Compound & Symmetry & Method & Remark & Result \\
\hline
pseudocubic In₂CdSe₄ & - & r²SCAN+rVV10 and r²SCAN & signs depend on the cell's orientation & piezoelectric strain coefficient (d14) 11.5 pC/N; piezoelectric strain coefficient (d36) 9.3 pC/N \\
monoclinic Ga₂Se₂S & No. 9 & r2SCAN & signs depend on the cell's orientation & piezoelectric strain coefficient (d31) -1.7 pC/N; piezoelectric strain coefficient (d32) -5.1 pC/N; piezoelectric strain coefficient (d33) 3.7 pC/N; piezoelectric strain coefficient (d35) -3.2 pC/N \\
hexagonal BaLi₂SiO₄ & No. 185 & r2SCAN & signs depend on the cell's orientation & piezoelectric strain coefficient (d15) 1.9 pC/N; piezoelectric strain coefficient (d31) 4.8 pC/N; piezoelectric strain coefficient (d33) -11.1 pC/N \\
rhombohedral Cd₄MgS₅ & No. 160 & r²SCAN+rVV10 and r²SCAN & signs depend on the cell's orientation & piezoelectric strain coefficient (d15) 6.8 pC/N; piezoelectric strain coefficient (d22) 5.7 pC/N; piezoelectric strain coefficient (d31) 3.8 pC/N; piezoelectric strain coefficient (d33) -7.7 pC/N \\